Computed values

## Cu5Ge2 in Cmcm
r²SCAN results
net magnetic moment μ: 0.0 μB/atom

## Ni4Ir2In2C in P4/mmm
r²SCAN results
net magnetic moment μ: 0.0 μB/atom

## Y3AgGa3 in C2/m
r²SCAN results
remark: the magnetic order is undecided
net magnetic moment μ: 0.0 μB/atom

## CuAlSi2O6 in C2/c
r²SCAN results
net magnetic moment μ: 0.0 μB/atom

## KYTe2 in R-3m
r2SCAN+rVV10 results
net magnetic moment μ: 0.0 μB/atom

## Ba4SiAs4 in P-43n
r2SCAN+rVV10 results
net magnetic moment μ: 0.0 μB/atom

## ZnAlSbTe in Pmn2_1
HSE06+D3 results
net magnetic moment μ: 0.0 μB/atom

## LiPd7As2 in I4/mmm
GGA-PBEsol results
net magnetic moment μ: 0.0 μB/atom

## LiFeAs in P4/nmm
r²SCAN results
net magnetic moment μ: 0.0 μB/atom

## Ag2ZrTeO6 in R-3
HSE results
net magnetic moment μ: 0.0 μB/atom

## K2MoS4 in Pnma
r²SCAN results
net magnetic moment μ: 0.0 μB/atom

## Zr2N in P4_2/mnm
r²SCAN results
net magnetic moment μ: 0.0 μB/atom